DFT results

Formula & Symmetry & Theory & Remark & Formation energy referenced to the P2/m phases of TiV₃O₈ and TiTa₃O₈ [meV per atom] \\
\hline
O₈Ta₂TiV & P2/m & PBEsol & doubtful: the cell and its end members may not have kept one structure & -64.29 \\